First-principles data

A Ga atom (bonded to 4 O; 2.82 Å from the defect) at an O vacancy holding one H (charge -1; as H on metal; the missing O was bonded to 1 In, 1 Ga and 2 Zn; nearest metals Ga at 1.7 Å, Zn at 2.0 Å, Zn at 2.4 Å, In at 3.1 Å and Ga at 3.2 Å) in amorphous InGaZnO4 was studied in LAK on r²SCAN geometries (remark: such values missed their lab check; a learned potential made the glass; it may ionize in a larger cell; metals trap two of the electrons, and in HSE06 such forms are almost never as stable as charge +1), where its C_Q(⁷¹Ga) equals -16.8 MHz.